Fe$_{3}$P [I$\bar{4}$], compare: elements by LDA → DFT-LDA atomic volume 10.25 Å³/atom, LDA formation energy -0.366 eV atom⁻¹, LDA max. site moment 1.79 μB [experiment: formation enthalpy -39 kcal/mol (298 K)]